DFT results

wurtzite-type Al0.67Sc0.33N with calcium substituted on 8.33% and titanium on 8.33% of the cation sites, fully relaxed, single Al24Sc16Ti4Ca4N48 SQS by r2SCAN+rVV10 → mean Born effective charge of Ca (perpendicular to c) 2.15 e, mean Born effective charge of Ca (along c) 2.24 e, mean Born effective charge of N (perpendicular to c) -2.84 e, mean Born effective charge of N (along c) -3.02 e